Calculated properties

## GeS, 2D sheet, +2.4% equibiaxial in-plane strain
GGA-PBE results
remark: doubtful: it relaxed to a cell whose proportions differ from the given one's by over 8%
electron affinity χ: 3.3 eV

## BiSb5Se3Te6, 2D sheet, uniaxial Δa/a_0 = +1.5% at fixed transverse dimensions, with a the shortest lattice vector
GGA-PBEsol results
electron affinity χ: 4.5 eV

## SnSe2, 2D sheet
HSE results
electron affinity χ: 5.1 eV

## MoSSe, sheet, -1% biaxial strain in its plane
GGA-PBE results
remark: doubtful
electron affinity χ: 3.6 eV